Compound, Space group, System, Theory, Remark, Largest spin moment on one atom [μB]
Na2HSI, P21/m, "Cl_S defect, substituted fraction x = 1/8", DFT (PBEsol), doubtful: two programs disagree under PBEsol, 0.543
HgRhF6, R-3, -, HLE16, -, 0.739
GdAgCu4, F-43m, "neutral H interstitial, 24-atom cell", hybrid DFT (HSE06), doubtful: the result may have an error that comes from the set-up or the analysis, 7.114
MnRh2TeO8, P2/m, -, HSE12s, -, 2.972